Calculated properties

crystal	symmetry	method	result
tetragonal BaPd2SnP	P4/nmm	DFT-r2SCAN	main component Vzz of the EFG tensor at Ba 3.62 ×10²¹ V/m²; asymmetry parameter of the electric field gradient at Ba 0.00; size of the Ba NMR quadrupolar coupling CQ 20.6 MHz; highest ν_NQR(Ba) 10.3 MHz; main component Vzz of the EFG tensor at Sn -15.5 ×10²¹ V/m²; asymmetry parameter of the electric field gradient at Sn 0.00
monoclinic PrCuSe2	P21/c	DFT-r2SCAN	main component Vzz of the EFG tensor at Cu 1.41 ×10²¹ V/m²; asymmetry parameter of the electric field gradient at Cu 0.47; size of the Cu NMR quadrupolar coupling CQ 7.49 MHz; highest ν_NQR(Cu) 3.88 MHz
tetragonal Ti2AuZn2	P4/mbm	DFT-r2SCAN	main component Vzz of the EFG tensor at Ti -3.84 ×10²¹ V/m²; asymmetry parameter of the electric field gradient at Ti 0.57; size of the Ti NMR quadrupolar coupling CQ 23.0 MHz; highest ν_NQR(Ti) 4.75 MHz; main component Vzz of the EFG tensor at Zn 0.66 ×10²¹ V/m²; asymmetry parameter of the electric field gradient at Zn 0.71
Cs2GeI2Br2	I4/mmm	r²SCAN+rVV10	main component Vzz of the EFG tensor at Br 15.3 ×10²¹ V/m²; asymmetry parameter of the electric field gradient at Br 0.00; size of the Br NMR quadrupolar coupling CQ 114 MHz; highest ν_NQR(Br) 57.0 MHz